Compound; Space group; System; Functional; Calculated band gap [eV]
MgTl₂SiSe₄(100) slab; I4̄2m, tetragonal; d_slab = 11.9 Å; HSE; 1.37
MgAgAs-type LuPtSb; -; -; r²SCAN; 0.30
Co₃AgCu₂; Pm, monoclinic; -; HSE; 0.00
YTeBr; Pmmn; sheet, 1 layer; HSE03; 1.98
Cu₂HgSiS₃Se(010) slab; Cm, monoclinic; d_slab = 11.6 Å; GGA-PBEsol; 0.87
WReSe₄; Pmmn, orthorhombic; -; optB86b-vdW; 0.00
ScInS₂; R3̄m, rhombohedral; -; HSE; 0.83
Ta6Mo5Co; Immm; (001) surface, 6.7 Å film; optPBE-vdW; 0.00